LDA on r²SCAN+rVV10 geometries gives a free-standing (100) film of 8 cation layers cut from tetragonal (P42/nmc) ZrO2 (indexed on a 3.6 × 3.6 × 5.2 Å cell, 1×2 cell, bare) (remark: not checked against measurements; it may have no barrier to the lower form; only metastable) a surface energy σ (mean of both faces) of 1.73 J m-2, an energy with respect to the bulk monoclinic (P21/c) phase of 559.1 meV per cation and a magnitude of the vacuum potential step across the slab of 0.39 eV. r²SCAN+rVV10 gives a free-standing (100) slab of monoclinic (P21/c) Hf0.5Zr0.5O2 with 6 cation layers (Hf and Zr on alternating planes, each surface covered with 4 H2O per 27 Å² cell) (remark: this method missed its lab check) a surface energy σ (mean of both faces, relative to the crystal and free H2O at 0 K) of -0.96 J m-2 and a binding energy per adsorbed H2O relative to the pristine film (negative for favorable binding) of -1.297 eV. HSE06 on r²SCAN+rVV10 geometries predicts that a free-standing HfO2 slab (parent phase: polar orthorhombic Pca21, orientation: (010), cation layers: 6) (c-axis polarization, 2 HF added to each side of the slab, in-plane cell area 26 Å²) (remark: not checked against measurements) has a surface energy σ (mean of both faces, relative to the crystal and free HF at 0 K) of -0.80 J m-2, a total energy referenced to the bulk monoclinic (P21/c) crystal and isolated HF molecules at T = 0 K of -145.7 meV per cation, a bulk energy difference ΔE, parent phase minus monoclinic (P21/c) phase of 72.4 meV per cation and a binding energy per adsorbed HF relative to the pristine film (negative for favorable binding) of -2.238 eV.